r2SCAN on r2SCAN+rVV10 geometries run on a free-standing (101) film of 6 cation layers cut from tetragonal (P42/nmc) ZrO2, indexed on a 3.6 × 3.6 × 5.2 Å cell, with 2 H2O taken up on each face, doped with 2 Y for Zr and 1 O vacancy per 45 Å² cell, dopants in the outermost cation layer (remark: not checked against measurements) finished: dopant solution energy (bixbyite Y2O3 consumed, monoclinic ZrO2 formed) = -0.609 eV per Y
r2SCAN-D4//ωB97X-D3(BJ) run on gas-phase dissociative electron attachment e⁻ + W(CO)5(NMe3) → W(CO)5⁻ + NMe3 (remark: not checked against measurements) finished: thermochemical threshold Eth(0 K) = -0.83 eV